Simulation summary

Zn₂SnGeSb₄ (I4̄) by HSE06 hybrid DFT => computed energy gap 0.5 eV
half-Heusler VCoSb by r2SCAN meta-GGA => computed energy gap 0.0 eV
TiSeI (P2₁/m) by r²SCAN+rVV10 => heat of formation -1.2 eV/atom
ScIn₃O₆ (Ia3̄) by r2SCAN meta-GGA => r2SCAN electronic dielectric constant 4.24
SrZn4Te5 (P3m1), (10-11) surface by r²SCAN+rVV10 (remark: perhaps lowered by a distortion) => specific surface energy 0.3 J/m^2
Cs(NO₃)₂ (C2/c), (001) face by r2SCAN meta-GGA (remark: perhaps lowered by a distortion) => specific surface energy 0.1 J/m^2
MgPd₂Au (I4/mmm) by r2SCAN meta-GGA => magnetization M 0.0 Bohr magnetons per atom
Ca4As2Te (I-42d) by HSE06 hybrid DFT => computed energy gap 2.2 eV
Gd₁₅Cu₁₆VO₄₈ (R3) by HSE06 hybrid DFT => computed energy gap 0.2 eV
HfNb₂Mo (Fm3̄m), (110) face by r2SCAN meta-GGA => work function 4.4 eV
Sc₁₁Co₄In₉ (Cmmm) by r²SCAN+rVV10 => atomic volume 20 Å3/atom
TlAuO₂ (R3̄m), (112̄3) face by r2SCAN meta-GGA => work function 5.8 eV